Relaxed structures from a DFT study of Ag on Mg's site in MgO (Fm-3m)

They can include metastable forms, forms that only their symmetry keeps from distorting, and reference structures, such as a clean host or a free molecule. Many lattices were held, and may come from another functional. Learned potentials proposed many of the starting structures, and made any amorphous part.

A supercell with the defect (1 Ag, 79 Mg and 80 O atoms, charge +2, net moment 1 μB), relaxed in HSE06:
160
Lattice="4.2038 8.4076 -8.4076 8.4076 8.4076 4.2038 8.4076 -8.4076 4.2038" pbc="T T T"
O 6.291 6.319 -6.316
Mg 8.413 6.303 -6.301
Mg 8.413 10.512 -6.301
Mg 4.204 6.28 -6.243
Mg 6.33 8.408 -6.244
O 8.416 2.083 -4.206
Mg 10.469 2.143 -4.205
O 2.102 4.204 -4.204
Mg 4.202 4.197 -4.192
O 6.303 4.202 -4.206
Mg 8.4 4.209 -4.206
O 10.528 4.193 -4.207
O 4.203 6.306 -4.19
Mg 6.308 6.299 -4.19
O 8.406 6.303 -4.211
Mg 10.505 6.315 -4.206
O 6.301 8.408 -4.194
Mg 8.413 8.408 -4.199
O 10.505 8.408 -4.21
O 8.406 10.512 -4.211
Mg 10.505 10.5 -4.206
O 10.527 12.622 -4.207
Mg 6.306 0 -2.102
O 8.422 0 -2.121
O 2.087 2.088 -2.09
Mg 4.207 2.103 -2.105
O 6.306 2.097 -2.102
Mg 8.405 2.103 -2.099
O 10.524 2.087 -2.113
O 14.699 2.089 -2.112
O 4.199 4.196 -2.093
Mg 6.306 4.2 -2.102
O 8.412 4.196 -2.111
Mg 10.508 4.208 -2.1
O 12.611 4.192 -2.118
Mg 14.714 4.209 -2.096
O 6.306 6.302 -2.102
Mg 8.409 6.298 -2.114
O 10.51 6.302 -2.109
Mg 12.61 6.315 -2.099
O 14.712 6.306 -2.1
Mg 6.306 8.408 -2.102
O 8.408 8.408 -2.118
Mg 10.515 8.408 -2.116
O 12.609 8.408 -2.103
Mg 14.703 8.408 -2.108
O 16.828 8.408 -2.084
Mg 8.409 10.518 -2.114
O 10.51 10.513 -2.109
Mg 12.61 10.5 -2.099
O 14.712 10.51 -2.1
Mg 10.508 12.608 -2.1
O 12.61 12.623 -2.118
Mg 14.714 12.606 -2.096
Mg 10.486 0 -2.041
O 12.611 0 -2.03
Mg 12.611 2.127 -2.039
Mg 8.409 8.408 -0.078
Mg 6.317 -2.107 0
O 8.414 -2.102 -0.002
Mg 10.506 -2.107 0.016
Ag 0 0 0
O 2.016 0 0.001
Mg 4.284 0 0.002
O 6.322 0 -0.003
Mg 8.407 0 0.011
O 10.514 0 0.012
Mg 2.143 2.143 0.001
O 4.195 2.083 0.002
Mg 6.317 2.107 0
O 8.414 2.102 -0.002
Mg 10.506 2.107 0.016
O 12.61 2.101 0.013
Mg 14.716 2.108 0.014
Mg 4.211 4.209 0.002
O 6.309 4.202 0.002
Mg 8.409 4.197 -0.012
O 10.509 4.204 0
Mg 12.61 4.211 0.012
O 14.711 4.206 -0.002
Mg 16.808 4.199 -0.002
Mg 6.303 6.3 -0.014
O 8.409 6.306 -0.013
Mg 10.513 6.301 -0.016
O 12.605 6.306 0.001
Mg 14.702 6.301 0
O 16.824 6.324 -0.002
Mg 18.876 6.265 -0.001
O 10.505 8.408 -0.012
Mg 12.611 8.408 -0.011
O 14.697 8.408 0.002
Mg 16.735 8.408 -0.002
O 19.003 8.408 -0.001
Mg 10.513 10.514 -0.016
O 12.605 10.509 0.002
Mg 14.702 10.515 0
Mg 12.61 0 0.078
Mg 8.408 6.28 2.039
O 8.408 8.408 2.03
Mg 10.533 8.408 2.04
O 4.204 -4.204 2.102
Mg 6.305 -4.198 2.096
O 8.408 -4.216 2.118
Mg 10.511 -4.2 2.1
O 6.307 -2.102 2.1
Mg 8.409 -2.093 2.099
O 10.508 -2.105 2.109
Mg 12.61 -2.11 2.114
O 4.191 0 2.084
Mg 6.316 0 2.108
O 8.41 0 2.103
Mg 10.504 0 2.116
O 12.611 0 2.118
O 6.307 2.102 2.1
Mg 8.409 2.092 2.099
O 10.509 2.106 2.109
Mg 12.61 2.11 2.114
O 14.713 2.106 2.102
O 4.204 4.204 2.102
Mg 6.305 4.198 2.096
O 8.408 4.216 2.118
Mg 10.511 4.2 2.1
O 12.607 4.211 2.111
Mg 14.713 4.207 2.102
O 16.82 4.212 2.093
O 6.32 6.319 2.112
O 10.495 6.32 2.113
Mg 12.615 6.304 2.099
O 14.713 6.311 2.102
Mg 16.812 6.304 2.105
O 18.932 6.32 2.09
O 12.597 8.408 2.121
O 8.408 -6.393 4.204
O 10.491 -4.214 4.207
Mg 8.408 -4.123 4.204
O 8.408 -2.09 4.204
Mg 10.514 -2.092 4.206
O 12.613 -2.104 4.211
Mg 8.408 0 4.204
O 10.514 0 4.21
Mg 12.606 0 4.199
O 14.718 0 4.194
O 8.408 2.09 4.204
Mg 10.514 2.093 4.206
O 12.613 2.104 4.211
Mg 14.71 2.108 4.19
O 16.816 2.101 4.19
Mg 8.407 4.123 4.204
O 10.491 4.214 4.207
Mg 12.619 4.199 4.206
O 14.716 4.206 4.206
Mg 16.817 4.211 4.192
Mg 10.55 6.265 4.205
O 12.603 6.324 4.206
O 8.408 6.392 4.204
Mg 14.689 0 6.244
Mg 16.815 2.127 6.243
Mg 12.606 -2.104 6.301
Mg 12.606 2.104 6.301
O 14.727 2.089 6.316
